HSE06@PBE predicts that ordered Ga0.125Al0.875N (Pm) has a computed lowest direct bandgap of 5.201 eV. r²SCAN gives ZrSnGeSi3N8 (R3m) (+2.4% uniaxial strain along [0001]) an orientationally averaged effective hole mass (harmonic average) of 0.375 m_e, an E(ε) − E(0) of 5.557 meV atom⁻¹ and a uniaxial tensile stress (negative in compression) of 6.957 GPa. SevenNet-0 (machine-learned potential) predicts that Tl2SeBr6 (Fm-3m) has a cell volume per atom of 32.9 Å³/atom. HSE06@PBE predicts that TaNbO5 (P21/m) has a computed lowest direct bandgap of 4.046 eV.